First-principles data

According to r2SCAN meta-GGA, ordered Ta0.5Nb0.5O2 [Pmn21, #31] (10 GPa) has a density of states within about 0.4 eV of the Fermi level of 0.388 states/eV per atom. According to vdW-DF2, AcRuCoO6 [P312, #149] has a density of states within about 0.2 eV of the Fermi level of 0.445 states/eV per atom, a spin polarisation near the Fermi level of 84.98 % and a largest spin moment on one atom of 1.372 μB. According to DFT-LDA, CuS2C2O6H6 [P-1, #2] has a net magnetic moment of 0.00 μB/atom. At the GGA-PBEsol level, PdNi2In [P4/mmm, #123] shows a volume of 13.6 Å³/atom. According to GFN1-xTB (tight binding), Pd8Al [I4/mmm, #139] (6 GPa) has a volume of 14.8 Å³/atom. At the vdW-DF level, Cd3ZnTe2Se2 [Fmm2] (P1 order with 67% unlike pairs) (remark: doubtful: it includes the strain energy of another functional's geometry) shows an energy relative to the C2 order of 6.377 meV/atom. At the r2SCAN meta-GGA level, Cd5ZnS2Te4 [Cm, #8] ((001)-plane biaxial strain: -1.5%) shows a volume of 30.0 Å³/atom. According to r2SCAN+SOC, lead zirconium oxide [Amm2, #38] (uniaxially strained by +1.5% along [001]) has a mean electron effective mass of 0.40 m_e. At the HSE12 level, germyl chloride [Cmc21, #36] shows a mean electron effective mass of 0.57 m_e. According to PET-MAD-S 1.6 (machine-learned potential), Cs2ZrClBr5 [I4mm, #107] has an elastic constant C44 of 7.72 GPa, a Poisson's ratio (Hill average) of 0.260, a longitudinal speed of sound in a polycrystal of 2.220 km/s, a transverse speed of sound in a polycrystal of 1.264 km/s and an elastic Debye temperature of 127.0 K. At the rev-vdW-DF2 level, hafnium trisulphide [P21/m, #11] (uniaxially strained by +3% along [100]) shows a volume of 20.6 Å³/atom. According to GGA-PBEsol, Co2Ga2Sn [P-3m1, #164] has a formation energy of -0.20 eV/atom. At the MACE-MPA-0 (machine-learned potential) level, AlCo3Ag [R3m, #160] shows an elastic constant C44 of 50.56 GPa, a Poisson's ratio (Hill average) of 0.312, a longitudinal speed of sound in a polycrystal of 5.316 km/s, a transverse speed of sound in a polycrystal of 2.778 km/s and an elastic Debye temperature of 393.8 K. At the SCAN level, chalcopyrite CuBSe2 (6 GPa) shows a volume of 15.9 Å³/atom. According to r2SCAN meta-GGA, Sr2Ti2Sb2OF2 [I4/mmm, #139] has a density of states within about 0.2 eV of the Fermi level of 0.391 states/eV per atom. According to HSE06 hybrid DFT, LaLuSe3 [Pnma, #62] has a calculated band gap of 2.77 eV.